GGA-PBEsol predicts that MgTiRhAl (space group F-43m) has an elastic stiffness coefficient c44 of 103.9 GPa, a Poisson's ratio from the Hill-averaged bulk and shear moduli of 0.300, an isotropic aggregate VP of 6.340 km s⁻¹, a transverse sound velocity vt of the polycrystalline aggregate of 3.389 km s⁻¹ and a ΘD (elastic) of 457.9 K.

HSE gives MgSrF2 (space group R-3m) an elastic stiffness coefficient c44 of 21.23 GPa.

HSE gives Sn2GeSi9 (space group P3m1) an elastic stiffness coefficient c44 of 44.22 GPa, a Poisson's ratio from the Hill-averaged bulk and shear moduli of 0.232, a Vickers hardness (empirical model) of 8.065 GPa, an isotropic aggregate VP of 6.642 km s⁻¹, a transverse sound velocity vt of the polycrystalline aggregate of 3.924 km s⁻¹ and a ΘD (elastic) of 458.8 K.

SevenNet-0 (machine-learned potential) predicts that Sc4ZrN4 (space group I4/m) has an elastic stiffness coefficient c44 of 79.92 GPa, a Poisson's ratio from the Hill-averaged bulk and shear moduli of 0.293, an isotropic aggregate VP of 7.921 km s⁻¹, a transverse sound velocity vt of the polycrystalline aggregate of 4.285 km s⁻¹ and a ΘD (elastic) of 607.5 K.

PET-OMat-S (machine-learned potential) predicts that ordered Hf0.5Ti1.5Cu (space group P4mm) has an elastic stiffness coefficient c44 of 77.05 GPa, a Poisson's ratio from the Hill-averaged bulk and shear moduli of 0.306, an isotropic aggregate VP of 4.936 km s⁻¹, a transverse sound velocity vt of the polycrystalline aggregate of 2.608 km s⁻¹ and a ΘD (elastic) of 342.8 K.

PET-OMAD-S (machine-learned potential) gives BSi2P (space group I-42d) an elastic stiffness coefficient c44 of 102.8 GPa, a Poisson's ratio from the Hill-averaged bulk and shear moduli of 0.213, a Vickers hardness (empirical model) of 12.68 GPa, an isotropic aggregate VP of 9.228 km s⁻¹, a transverse sound velocity vt of the polycrystalline aggregate of 5.574 km s⁻¹ and a ΘD (elastic) of 743.2 K.

PET-MAD-S 1.6 (machine-learned potential) gives Sc2GaP (space group R-3m) an elastic stiffness coefficient c44 of 51.26 GPa, a Poisson's ratio from the Hill-averaged bulk and shear moduli of 0.261, an isotropic aggregate VP of 5.531 km s⁻¹, a transverse sound velocity vt of the polycrystalline aggregate of 3.146 km s⁻¹ and a ΘD (elastic) of 381.1 K.

rVV10 gives Ge2SnS3Se3 (space group P3m1) an elastic stiffness coefficient c44 of 8.09 GPa and a Poisson's ratio from the Hill-averaged bulk and shear moduli of 0.302.

SevenNet-l3i5 (machine-learned potential) predicts that NbZn2Si (space group P4/mmm) (remark: doubtful: it relaxed to a cell whose proportions differ from the given one's by over 8%) has an elastic stiffness coefficient c44 of 41.71 GPa, a Poisson's ratio from the Hill-averaged bulk and shear moduli of 0.353, an isotropic aggregate VP of 5.502 km s⁻¹, a transverse sound velocity vt of the polycrystalline aggregate of 2.620 km s⁻¹ and a ΘD (elastic) of 353.8 K.

GGA-PBEsol predicts that YScCdAg (space group F-43m) has an elastic stiffness coefficient c44 of 37.45 GPa, an unscreened plasma energy averaged over polarisation directions of 4.207 eV, a ρ × λ (directional average) of 12.11 10⁻¹⁶ Ω m², a Poisson's ratio from the Hill-averaged bulk and shear moduli of 0.348, an isotropic aggregate VP of 4.067 km s⁻¹ and a transverse sound velocity vt of the polycrystalline aggregate of 1.964 km s⁻¹.

PET-OMat-S+D3(BJ) (machine-learned potential) predicts that Ba2SrV2O8 (space group R-3m) has an elastic stiffness coefficient c44 of 30.20 GPa, a Poisson's ratio from the Hill-averaged bulk and shear moduli of 0.316, an isotropic aggregate VP of 4.989 km s⁻¹, a transverse sound velocity vt of the polycrystalline aggregate of 2.590 km s⁻¹ and a ΘD (elastic) of 344.3 K.

GGA-PBEsol gives In8NP7 (space group P-4m2) an elastic stiffness coefficient c44 of 43.68 GPa, a Poisson's ratio from the Hill-averaged bulk and shear moduli of 0.302, a Vickers hardness (empirical model) of 4.927 GPa, an isotropic aggregate VP of 4.800 km s⁻¹, a transverse sound velocity vt of the polycrystalline aggregate of 2.558 km s⁻¹ and a ΘD (elastic) of 295.3 K.

PET-OMat-S (machine-learned potential) predicts that Mg2CuAu4 (space group I4/mmm) has an elastic stiffness coefficient c44 of 40.12 GPa, a Poisson's ratio from the Hill-averaged bulk and shear moduli of 0.376, an isotropic aggregate VP of 3.300 km s⁻¹, a transverse sound velocity vt of the polycrystalline aggregate of 1.472 km s⁻¹ and a ΘD (elastic) of 187.8 K.

PET-OMat-S (machine-learned potential) predicts that NiCu2In (space group P4/mmm) has an elastic stiffness coefficient c44 of 63.09 GPa, a Poisson's ratio from the Hill-averaged bulk and shear moduli of 0.345, an isotropic aggregate VP of 4.574 km s⁻¹, a transverse sound velocity vt of the polycrystalline aggregate of 2.227 km s⁻¹ and a ΘD (elastic) of 310.9 K.

PET-OMAD-S (machine-learned potential) gives WNi4 (space group I4/m) an elastic stiffness coefficient c44 of 136.8 GPa, a maximum zone-centre phonon frequency ω_max of the modelled cell of 273.5 cm⁻¹, a Poisson's ratio from the Hill-averaged bulk and shear moduli of 0.320, an isotropic aggregate VP of 5.487 km s⁻¹, a transverse sound velocity vt of the polycrystalline aggregate of 2.823 km s⁻¹ and a ΘD (elastic) of 419.7 K.

Stillinger-Weber (force field) gives Hg7Se6Te (space group R3m) an elastic stiffness coefficient c44 of 16.22 GPa, a Poisson's ratio from the Hill-averaged bulk and shear moduli of 0.342, an isotropic aggregate VP of 2.969 km s⁻¹, a transverse sound velocity vt of the polycrystalline aggregate of 1.456 km s⁻¹ and a ΘD (elastic) of 158.6 K.